HSEsol run on K2Pd3Te4 (space group Fmmm, No. 69), (001) facet, 6.7 Å film finished: conduction band minimum below the vacuum level = 2.69 eV
r2SCAN+D3(BJ) run on Cu3SbSe4 (space group I-42m) finished: density of states within about 0.4 eV of the Fermi energy = 0.317 states/eV per atom
r2SCAN meta-GGA run on CoNi2, (001) film, about 12 Å thick ({111} on the underlying cubic axes), with Pt for the outermost Ni finished: work function φ = 5.42 eV
r2SCAN meta-GGA run on K2N2F (space group C2/m, No. 12), (010) facet, 3.8 Å film finished: density of states within about 0.2 eV of the Fermi energy = 0.951 states/eV per atom